Calculated properties

With r2SCAN on r2SCAN+rVV10 geometries, we obtain for the reaction Si-Si + HF → Si-F + H-Si of one molecule with one Si-Si bond in amorphous SiOₓ with x = 1.5 (modelled as Si44O66) (at one 2.33 Å bond picked for a low transition state, with the attacked Si bonded to 2 O and 2 Si, and the leaving Si to 2 O and 2 Si at angles of 101°, 111° and 122° to the bond) (remark: not checked against measurements; the glass is a bond-switching model) an energy of the molecule beside the bond before it reacts (relative to the free gas and the empty glass) of -0.30 eV.
With harmonic transition-state theory on rev-vdW-DF2, we obtain for the reaction (EtCp)* + O* → cyclo[C(CHCH3)CHCHCHCH]* + OH* on Co(0001) (remark: this method missed its lab check on barriers) a log10 of the forward rate constant in s⁻¹ (200 °C, per site at unit coverages) of 2.3, a log10 of the forward rate constant in s⁻¹ (300 °C, per site at unit coverages) of 4.2, a log10 of the forward rate constant in s⁻¹ (400 °C, per site at unit coverages) of 5.5 and a log10 of the backward rate constant in s⁻¹ (300 °C, per site at unit coverages) of 5.1.